DFT results

## Y6Bi3Sb2Te (C2/m)
r2SCAN+rVV10 results
volume: 30.3 Å³ per atom

## PbSrCs2Sb2 (Ibam, orthorhombic)
r2SCAN+rVV10 results
band centre from the valence band top (filled shells, Sb 5s): -8.49 eV
electrons per atom (filled shells, Sb 5p): 4.3
band centre from the valence band top (filled shells, Sb 5p): -1.67 eV

## ordered LaPd2In0.5Ga1.5 (P-4m2, tetragonal)
r²SCAN results
elastic constant (C11): 138 GPa
elastic constant (C12): 68.1 GPa
elastic constant (C13): 98.7 GPa
elastic constant (C33): 121 GPa
elastic constant (C44): 22.5 GPa
elastic constant (C66): 6.5 GPa

## Al3Hf3C (Fd-3m, cubic)
r²SCAN results
remark: metallic, and in good metals electrons carry most of the heat
bulk over shear modulus: 1.59
longitudinal sound speed: 5.39 km/s
transverse sound speed: 3.15 km/s
mean sound speed: 3.49 km/s
Debye temperature: 409 K
minimum lattice thermal conductivity: 1.0 W/(m K)

## Rb3Gd(PO4)2 (P-3m1)
r²SCAN results
hole mass (in the ab plane): 7.7 m_e
hole mass (along c): 3.9 m_e

## BaCu2Se2 (P-3m1)
r²SCAN results
field gradient Vzz (Ba): -6.92 ×10²¹ V/m²
field gradient's asymmetry (Ba): 0.00
quadrupole coupling size (Ba): 39.5 MHz
highest NQR line (Ba): 19.7 MHz
field gradient Vzz (Cu): 1.49 ×10²¹ V/m²
field gradient's asymmetry (Cu): 0.00

## Co2Ti6N (P21/c, monoclinic)
r²SCAN results
formation energy: -0.57 eV per atom

## AlCu3Pd12 (P4/mmm, tetragonal)
r²SCAN results
nearest neighbours (Pd–Cu): 2.71 Å
nearest neighbours (Pd–Pd): 2.71 Å
nearest neighbours (Pd–Al): 2.72 Å

## PtIn3 (Pnma)
r²SCAN results
states at the Fermi level: 0.28 per eV per atom

## Cr3Cu2AsS8 (R-3m, rhombohedral)
r²SCAN results
quadrupole coupling size (Cr): 4.11 MHz
highest NQR line (Cr): 2.09 MHz
field gradient Vzz (As): -1.47 ×10²¹ V/m²
field gradient's asymmetry (As): 0.00
quadrupole coupling size (As): 11.1 MHz
highest NQR line (As): 5.54 MHz

## HgBiTeI (P3m1, trigonal)
r2SCAN shifted to the HSE06 gap + SOC results
refractive index at long wavelengths: 3.54
electronic permittivity: 12.5
refractive index at 589 nm: 3.92
birefringence at long wavelengths: 0.151
birefringence at 589 nm: 0.452
onset of direct absorption at 1 per μm: 0.60 eV

## Ta2Se9 (C2/c, monoclinic)
r2SCAN+rVV10 results
electron mass (at 9° from c): 0.40 m_e
electron mass (along b): 2.1 m_e
electron mass (at 9° from the normal to the bc plane): 2.1 m_e